DFT results

| Compound | Case | Method | Remark | Bare-surface work function Φ0 [eV] |
|---|---|---|---|---|
| bare Cu(111) surface | ordered monolayer of the carboxylic acid C3H6O2 (R-COOH → RCOO* + ½ H2, R = ethyl), 1-molecule cell, 4.55 molecules/nm² | optB88-vdW on rev-vdW-DF2 geometries | not checked against measurements; noisy by about 0.05 eV | 5.07 |